| crystal | system | theory | remark | result |
|---|---|---|---|---|
| gas-phase silylation reaction Sn(CH3)4 + SiH4 → Sn(SiH3)(CH3)3 + CH4 | - | CCSD(T)//ωB97X-D3(BJ) | not checked against measurements; its basis overbinds saddles with such heavy atoms, so the barrier is probably too low | activation enthalpy at 298 K (from separated reactants, singlet path) 278.2 kJ/mol |
| gas-phase silylation reaction MoOCl3 + Si2H6 → MoO(SiH3)Cl2 + SiH3Cl | - | ωB97M-V//ωB97X-D3(BJ) | not checked against measurements | activation enthalpy at 298 K (from separated reactants, doublet path) 81.3 kJ/mol |
| gas-phase reaction Mo((CH3)3CN)2Cl2 → Mo((CH3)3CN)(NH)Cl2 + CH3C(CH2)CH3 | - | ωB97M-V//PBE0-D3(BJ) | this method missed its lab check on main-group barriers | activation enthalpy at 298 K (one step) 231.0 kJ/mol |
| gas-phase reaction SiCl(CH3)3 + SiH(OSiH3)3 → Si(CH3)3(Si(OSiH3)3) + HCl | second reactant: a molecular model of a hydride; surface modeled: silica | ωB97M-V//ωB97X-D3(BJ) | not checked against measurements | activation enthalpy at 298 K (from separated reactants, singlet path) 233.9 kJ/mol |
| gas-phase reaction Pt(CH3)3Cp → Pt(CH3)2 + cyclo[CH(CH3)CHCHCHCH] | - | RPBE//PBE0-D3(BJ) | the same calculation in ωB97M-V missed its lab check on main-group barriers | activation enthalpy at 298 K (one step) 175.6 kJ/mol |
| the gas-phase reaction WF6 + Si(OH)2(OSiH3)2 → W(OSi(OH)(OSiH3)2)F5 + HF | second reactant: a molecular model of a geminal silanol; surface modeled: silica | r2SCAN-D4//ωB97X-D3(BJ) | not checked against measurements | activation enthalpy at 298 K (from separated reactants, singlet path) 43.3 kJ/mol |
| gas-phase reaction Se(OEt)2 + NH3 → Se(NH2)(OEt) + EtOH | - | r2SCAN-D4//PBE0-D3(BJ) | not checked against measurements; the barrier from the reactants' complex may be much higher | activation enthalpy at 298 K (one step, from separated reactants) 113.7 kJ/mol |
| gas-phase reaction MoOCl4 + Si(OCH3)(OSiH3)3 → MoO(CH3O)Cl3 + SiCl(OSiH3)3 | second reactant: a molecular model of a methoxy group; surface modeled: silica | PBE0-D3(BJ)//ωB97X-D3(BJ) | not checked against measurements | activation enthalpy at 298 K (from separated reactants, singlet path) 42.2 kJ/mol |
| gas-phase reaction SiCl3(CH2CH2CH3) + SiH(OSiH3)3 → Si(OSiH3)3(SiCl2(CH2CH2CH3)) + HCl | second reactant: a molecular model of a hydride; surface modeled: silica | PW6B95-D3(BJ)//ωB97X-D3(BJ) | not checked against measurements | activation enthalpy at 298 K (from separated reactants, singlet path) 220.6 kJ/mol |
| gas-phase reaction BMe3 + HF → BMe2F + CH4 | - | CCSD(T)//PBE0-D3(BJ) | not checked against measurements; the barrier from the reactants' complex may be much higher | activation enthalpy at 298 K (one step, from separated reactants) 80.5 kJ/mol |
| gas-phase silylation reaction SiH2I2 + Si2H6 → SiH3SiH2I + SiH3I | - | ωB97M-V//ωB97X-D3(BJ) | not checked against measurements | activation enthalpy at 298 K (from separated reactants, singlet path) 216.6 kJ/mol |
| the gas-phase reaction IrCp(C2H4)2 + NH3 → Ir(NH2)(C2H4)2 + CpH | - | r2SCAN-D4//PBE0-D3(BJ) | not checked against measurements; the saddle lies below the separated products; the barrier from the reactants' complex may be much higher | activation enthalpy at 298 K (one step, from separated reactants) 120.3 kJ/mol |
| gas-phase oxidative addition Ir(EtCp) + CH3OH → IrH(CH3O)(EtCp) | - | r2SCAN-D4//ωB97X-D3(BJ) | the same calculation in ωB97M-V missed its lab check on activation energies; strong spin-orbit coupling is left out | activation enthalpy at 298 K (from separated reactants, triplet path) -64.2 kJ/mol |
| gas-phase reaction MoCp(allyl)(CO)2 + NH3 → MoCp(NH2)(CO)2 + propene | - | CCSD(T)//PBE0-D3(BJ) | not checked against measurements; the barrier from the reactants' complex may be much higher | activation enthalpy at 298 K (one step, from separated reactants) 130.1 kJ/mol |
| gas-phase insertion pathway from GeH4 + SiCl2 to GeH3SiHCl2 | - | r2SCAN-D4//ωB97X-D3(BJ) | the same calculation in ωB97M-V missed its lab check on activation energies | activation enthalpy at 298 K (from separated reactants, singlet path) 61.4 kJ/mol |
| the gas-phase reaction H2O + cyclo[OSiH2OSiH2OSiH2] → HOSiH2OSiH2OSiH2OH | second reactant: a molecular model of a siloxane ring of three Si; surface modeled: silica | r2SCAN-D4//ωB97X-D3(BJ) | not checked against measurements | activation enthalpy at 298 K (from separated reactants, singlet path) 94.7 kJ/mol |
| gas-phase reaction SnH3(OMe) → SnH4 + HCHO | - | ωB97M(2)//PBE0-D3(BJ) | not checked against measurements | activation enthalpy at 298 K (one step) 233.1 kJ/mol |
| Ta(CH3)3Cl2 + Si2H6 → TaH(CH3)3Cl + SiH3SiH2Cl (gas-phase ligand exchange) | - | r2SCAN-D4//ωB97X-D3(BJ) | not checked against measurements | activation enthalpy at 298 K (from separated reactants, singlet path) 104.9 kJ/mol |
| the gas-phase reaction W(OMe)6 + NH3 → W(NH2)(OMe)5 + MeOH | - | CCSD(T)//PBE0-D3(BJ) | not checked against measurements; the barrier from the reactants' complex may be much higher | activation enthalpy at 298 K (one step, from separated reactants) 85.2 kJ/mol |
| gas-phase reaction Ti(NMe2)3(NEt2) → Ti(NHEt)(NMe2)3 + C2H4 | - | ωB97M(2)//PBE0-D3(BJ) | not checked against measurements | activation enthalpy at 298 K (one step) 267.6 kJ/mol |
| gas-phase protolysis NiCp2 + HI → NiCpI + CpH | - | PW6B95-D3(BJ)//ωB97X-D3(BJ) | the same calculation in ωB97M-V missed its lab check on activation energies | activation enthalpy at 298 K (from separated reactants, triplet path) 64.6 kJ/mol |
| gas-phase reaction Sb(SiMe3)3 + NH3 → Sb(SiMe3)2(NH2) + SiHMe3 | - | CCSD(T)//PBE0-D3(BJ) | not checked against measurements; the barrier from the reactants' complex may be much higher | activation enthalpy at 298 K (one step, from separated reactants) 243.2 kJ/mol |
| gas-phase reaction TiCp2Me2 + SiH4 → TiCp2HMe + SiH3Me | - | r2SCAN-D4//PBE0-D3(BJ) | not checked against measurements | activation enthalpy at 298 K (one step, from separated reactants) 111.5 kJ/mol |
| gas-phase silylation reaction NiCl2 + SiH4 → Ni(SiH3)Cl + HCl | - | PBE0-D3(BJ)//ωB97X-D3(BJ) | not checked against measurements; the saddle lies below the separated products | activation enthalpy at 298 K (from separated reactants, triplet path) 87.4 kJ/mol |